First-principles data

| compound | space group | system | functional | remark | result |
|---|---|---|---|---|---|
| ordered Ga0.75Al0.25Sb0.75As0.25 | Amm2, no. 38 | - | DFT-PBEsol | - | energy of mixing from Ga3AlSb4 and Ga3AlAs4 in the Amm2 structure 32.75 meV/atom |
| HoLiSe2 | R-3m, no. 166 | - | DFT-r2SCAN | - | volume 23 Å³ per atom |
| ordered Cd0.125Zn0.875Te | P3m1, no. 156 | point defect Va_Te⁰ (site 8 of 8), 48-atom supercell, elemental reference states | r²SCAN+D3(BJ) | doubtful: it includes the strain energy of another functional's geometry | defect formation energy 3.6 eV |
| Rb2K2BeAs2 | - | (11-20) film, about 8 Å thick (on the ordered crystal's own axes) | HISS | - | theoretical band gap 0.9 eV |
| Sc4Zn | I4/mmm | (101) surface, 12.7 Å film | PET-OMat-S (machine-learned potential) | - | surface energy 1.2 J/m² |
| magnesium aluminate | I4_1/amd, no. 141 | point defect Te_Al, 1-in-8 replacement | TASK | doubtful | theoretical widest gap near the Fermi level 1.307 eV |
| Ac2BrH2P | P-3m1, no. 164 | point defect Va_Ac⁰, 24-atom supercell, elemental reference states | DFT-r2SCAN | - | defect formation energy 7.6 eV |
| RuV8 | I4/mmm, no. 139 | (110)-oriented surface, 6.3-Å-thick slab | DFT-HSE06 | doubtful | density of states within about 0.2 eV of the Fermi level 0.831 states/eV per atom |
| VMo2NbSe8 | P-6m2 | As substituting for Se (site 4 of 4), 1 in 24 | HSE06+D3(BJ) | - | largest spin moment on one atom 1.202 μB |
| CaClInO2 | C2/m, no. 12 | - | DFT-r2SCAN | - | mean electron mass 0.42 electron masses |
| Cl2GeY2 | R-3m, no. 166 | two-dimensional (2D) nanosheet, 1 monolayer | r²SCAN+D3(BJ) | - | theoretical band gap 0.4 eV |
| AgAlY | P3m1, no. 156 | - | DFT-HSE06 | - | density of states within about 0.4 eV of the Fermi level 0.389 states/eV per atom |
| Al2CuNi2 | P3m1, no. 156 | (11-20)-oriented surface, 7.9-Å-thick slab | DFT-PBEsol | - | surface energy 1.8 J/m² |
| ordered Sn0.125Si0.875C | Pmm2, no. 25 | - | optB88-vdW | - | theoretical widest gap near the Fermi level 1.181 eV; theoretical gap between filled and empty levels 1.181 eV |
| PtSe8SnTa2 | P3m1, no. 156 | point defect Va_Ta⁰ (site 1 of 2), calculated in a cell of 36 atoms | r²SCAN+D3(BJ) | - | mean outward shift of the defect site's first shell of neighbours -0.020 Å; largest shift of a host atom 0.135 Å |
| Ag3Al4Zn4 | P-1, no. 2 | point defect Va_Ag⁰ (next to 2 Ag, 5 Al and 5 Zn), 33-atom supercell, elemental reference states | DFT-HSE06 | doubtful: it includes the strain energy of another functional's geometry | defect formation energy 0.5 eV |
| Pb2SnS2Te | P-3m1 | (10-10) surface, 7.4 Å film | DFT-HSE06 | - | theoretical smallest direct gap 1.841 eV |
| CoPd12In3 | P4/mmm | - | DFT-PBEsol | - | density of states within about 0.4 eV of the Fermi level 0.912 states/eV per atom; spin polarisation near the Fermi level -18.99 %; largest spin moment on one atom 2.049 μB |
| ordered Sn0.0625Si0.4375Ge0.5 | Amm2, no. 38 | - | DFT-HSE06 | - | theoretical widest gap near the Fermi level 0.976 eV; theoretical gap between filled and empty levels 0.976 eV |
| Fe3CoPtNi5 | Pm | - | DFT-PBEsol | - | density 10.58 g/cm³; mean distance to the nearest neighbour 2.445 Å; lattice constant a 6.124 Å; lattice constant b 2.529 Å; lattice constant c 7.545 Å; β of the conventional cell 106.2 ° |
| Ag5BiTe6 | C2/m, no. 12 | - | DFT-HSE06 | doubtful: it includes the strain energy of another functional's geometry | energy of formation 0.0 eV per atom |
| Nb3WCN3 | P3m1 | (11-20) surface, 5.9 Å film | DFT-r2SCAN | - | mean distance to the nearest neighbour 2.097 Å; distance between the film's outermost nuclei 4.332 Å; shortest distance between two atoms 2.007 Å |
| InMnV6 | Pm-3, no. 200 | point defect In_Mn⁰, calculated in a cell of 32 atoms | DFT-r2SCAN | - | mean outward shift of the defect site's first shell of neighbours 0.154 Å; largest shift of a host atom 0.167 Å |
| BiSbSeTe2 | P2/m, no. 10 | - | PET-OMAD-S+D3(BJ) (machine-learned potential) | - | bulk modulus 46 GPa |